Computed values

Within r2SCAN+rVV10, a neutral In atom on Si's site in bare Si(001)-2×1 in a supercell containing four dimers (cell cross-section 1.18 nm² parallel to the surface) is found to have an average In-host bond distance d_avg (surface atomic layer) of 2.61 Å, an average bond length between In in the second atomic layer and its host neighbors of 2.67 Å, an average In–host bond length, third atomic layer, between dimer rows of 2.58 Å, an average In–host bond length, third atomic layer, beneath a dimer row of 2.83 Å, a mean host–In bond length for substitutional In in the fourth atomic layer between the dimer rows of 2.56 Å and a mean indium–host bond length in the fourth atomic layer under a dimer row of 2.62 Å.

A neutral In atom on Ge's site in clean Ge(001)-(2×1) under −3.0% biaxial strain (cell cross-section 1.20 nm² parallel to the surface) was studied in r2SCAN+rVV10 (remark: includes a rearrangement of the surface), where its average In–host bond length, third atomic layer, beneath a dimer row equals 2.77 Å.